r2SCAN ΔSCF on r2SCAN+rVV10 geometries predicts that a C atom (in C6H15O3Si; bonded to 2 H, O and C; one of 3 alike) of the adsorbed product of the step O-H* + Si(OEt)4 → O-Si(OEt)3* + EtOH on amorphous SiO2 with 4.1 OH groups/nm² (coverage 0.69 per nm²) (remark: not checked against measurements; one small patch, and a learned potential made the glass; the surface is metastable, as it has a lower form; the product may have lower forms) has a core-level C 1s binding-energy shift (relative to C bonded to 2 H, O and C in gaseous Si(OEt)4) of 0.04 eV, an initial-state part of the C 1s shift (relative to C bonded to 2 H, O and C in gaseous Si(OEt)4) of 0.61 eV and a final-state (screening) part of the C 1s shift (relative to C bonded to 2 H, O and C in gaseous Si(OEt)4) of -0.57 eV. RPBE ΔSCF on r2SCAN+rVV10 geometries predicts that a C atom (bonded to 3 H and Ga; one of 2 alike) of intact adsorbed GaMe3 on Mo(110) slab with a p(2×1) array of O adatoms in threefold-coordinated hollows (½ monolayer) (coverage 0.89 per nm²) (remark: not checked against measurements; at best metastable, as a reacted form is lower) has a core-level C 1s binding-energy shift (relative to C bonded to 3 H and Ga in gaseous GaMe3, after adding the adsorbate-free surface's work function) of -1.16 eV. PBEsol ΔSCF on r2SCAN+rVV10 geometries predicts that a C atom (bonded to H, 2 C and Mg, and to Ti of the surface) of intact adsorbed MgCp2 on bare C54-TiSi2(001) (coverage 0.64 per nm²) (remark: not checked against measurements; the thin slab distorts; the surface is metastable, as it has a lower form; partly dissociated, with a bond stretched by over 18%) has a core-level C 1s binding-energy shift (relative to C bonded to H, 2 C and Mg in gaseous MgCp2, after adding the adsorbate-free surface's work function) of -1.73 eV. HSE06 ΔSCF on r2SCAN+rVV10 geometries gives a C atom (in C5MoO5; bonded to O and Mo; one of 5 alike) of reacted Mo(CO)6 (split into C5MoO5 (on Si) and CO (on Si)) on bare Si(100), with buckled dimers (p(2×2)) (coverage 0.85 per nm²) (remark: not checked against measurements; other products may be lower; less sure, as electrons probably drifted into a level that the hole pulls down) a core-level C 1s binding-energy shift (relative to C bonded to O and Mo in gaseous hexacarbonylmolybdenum) of -1.54 eV. r2SCAN ΔSCF on r2SCAN+rVV10 geometries predicts that a C atom (bonded to 2 C and O, and to Ti of the surface) of intact adsorbed acetylacetone (enol) on clean (100) surface of TiN (coverage 0.86 per nm²) (remark: not checked against measurements) has a core-level C 1s binding-energy shift (relative to C bonded to O and 2 C in gaseous Hacac, 1.31, 1.38 and 1.49 Å from its heavy neighbours, after adding the adsorbate-free surface's work function) of -4.84 eV, an initial-state part of the C 1s shift (relative to C bonded to O and 2 C in gaseous Hacac, 1.31, 1.38 and 1.49 Å from its heavy neighbours, after adding the adsorbate-free surface's work function) of -2.22 eV and a final-state (screening) part of the C 1s shift (relative to C bonded to O and 2 C in gaseous Hacac, 1.31, 1.38 and 1.49 Å from its heavy neighbours, after adding the adsorbate-free surface's work function) of -2.62 eV. r2SCAN ΔSCF on r2SCAN+rVV10 geometries gives a C atom (bonded to 3 H, and to 3 Ru of the surface) of intact adsorbed CH2 on Ru(0001) with 1 ML of H in fcc sites (coverage 0.99 per nm²) (remark: not checked against measurements; a bond of the surface opens) a core-level C 1s binding-energy shift (relative to C bonded to 4 H in gaseous CH4, after adding the adsorbate-free surface's work function) of -1.95 eV, an initial-state part of the C 1s shift (relative to C bonded to 4 H in gaseous CH4, after adding the adsorbate-free surface's work function) of 2.19 eV and a final-state (screening) part of the C 1s shift (relative to C bonded to 4 H in gaseous CH4, after adding the adsorbate-free surface's work function) of -4.14 eV. r2SCAN ΔSCF on r2SCAN+rVV10 geometries predicts that a C atom (in C4H4S; bonded to H and 2 C, and to Rh of the surface; one of 2 alike) of reacted thiophene (rearranged) on clean Rh(111) surface (coverage 1.01 per nm²) (remark: not checked against measurements; other products may be lower) has a core-level C 1s binding-energy shift (relative to C bonded to H and 2 C in gaseous thiophene, after adding the adsorbate-free surface's work function) of -1.20 eV, an initial-state part of the C 1s shift (relative to C bonded to H and 2 C in gaseous thiophene, after adding the adsorbate-free surface's work function) of 1.76 eV and a final-state (screening) part of the C 1s shift (relative to C bonded to H and 2 C in gaseous thiophene, after adding the adsorbate-free surface's work function) of -2.96 eV. PBEsol ΔSCF on r2SCAN+rVV10 geometries predicts that a C atom (in C5H7O2; bonded to 3 H and C; C-C 1.49 Å) of reacted acetylacetone (enol) (split into C5H7O2 (on Al and N) and H (on N)) on clean (10-10) surface of AlN (coverage 1.08 per nm²) (remark: not checked against measurements; other products may be lower) has a core-level C 1s binding-energy shift (relative to C bonded to 3 H and C in gaseous Hacac, 1.49 Å from its heavy neighbour) of -1.66 eV. PBEsol ΔSCF on r2SCAN+rVV10 geometries predicts that a C atom (in CH3; bonded to 3 H, and to Ir of the surface) of reacted ZnMe2 (split into CH3Zn (on Ir) and CH3 (on Ir)) on Ir(111) with a quarter monolayer of O adsorbed at fcc hollows in a (2×2) pattern (coverage 0.98 per nm²) (remark: not checked against measurements; other products may be lower) has a core-level C 1s binding-energy shift (relative to C bonded to 3 H and Zn in gaseous ZnMe2, after adding the adsorbate-free surface's work function) of -1.35 eV. PBEsol ΔSCF on r2SCAN+rVV10 geometries gives a C atom (bonded to H and 2 C; one of 4 alike) of intact adsorbed benzotriazole on surface-hydroxylated m-HfO2(-111) (2.3 OH_t and 2.3 OH_br per nm²) (coverage 0.76 per nm²) (remark: not checked against measurements) a core-level C 1s binding-energy shift (relative to C bonded to H and 2 C in gaseous benzotriazole, 1.38 and 1.40 Å from its heavy neighbours) of -0.23 eV. PBEsol ΔSCF on r2SCAN+rVV10 geometries gives a C atom (in C8H23HfN4; bonded to 3 H and N; one of 7 alike) of reacted Hf(NMe2)4 (split into C8H23HfN4 (on W) and H (on W)) on clean W(110) surface (coverage 0.88 per nm²) (remark: not checked against measurements; other products may be lower) a core-level C 1s binding-energy shift (relative to C bonded to 3 H and N in gaseous Hf(NMe2)4, after adding the adsorbate-free surface's work function) of -0.42 eV. r2SCAN ΔSCF on r2SCAN+rVV10 geometries predicts that a C atom (in C3H9Si; bonded to 3 H and Si; one of 2 alike) of the adsorbed product of the step SiMe3(NMe2) → SiMe3* + NMe2* on bare hexagonal La2O3(0001) (coverage 0.83 per nm²) (remark: not checked against measurements; the product may have lower forms; a little less sure, as it converged slowly) has a core-level C 1s binding-energy shift (relative to C bonded to 3 H and Si in gaseous SiMe3(NMe2)) of -0.79 eV and a final-state (screening) part of the C 1s shift (relative to C bonded to 3 H and Si in gaseous SiMe3(NMe2)) of -1.04 eV.